Sr₂Pd₄Sn₃Bi (P4̄m2, #115) was studied in DFT (r2SCAN), where its density of states at the Fermi level equals 0.48 per eV per atom. Within DFT (r2SCAN), SrNi₂Al₉ (P6/mmm, #191) is found to have a shear modulus G of 54.9 GPa, an E of 136 GPa, a Poisson ratio of 0.24, a density ρ of 3.54 g cm⁻³, a bulk modulus of 88.0 GPa and a universal anisotropic index of 0.14. K₆Si₂OS₆ (P2₁/c, #14) was studied in r²SCAN+rVV10 shifted to the HSE06 gap, where its direct absorption edge (α = 1 μm⁻¹) equals 4.68 eV, its calculated E_onset − Eg equals 0.23 eV, its direct absorption edge (α = 10 μm⁻¹) equals 5.30 eV, its α_direct at λ = 589 nm equals 0.00 per μm and its η_max of an ideal 0.5 μm thick solar cell (direct transitions only) equals 0.0 %. Within r²SCAN+rVV10, CsGdMnSe3 (Cmcm) is found to have a Mn–Se nearest-neighbor distance of 2.48 Å, a Gd–Se nearest-neighbor distance of 2.90 Å and a Cs–Se nearest-neighbor distance of 3.61 Å.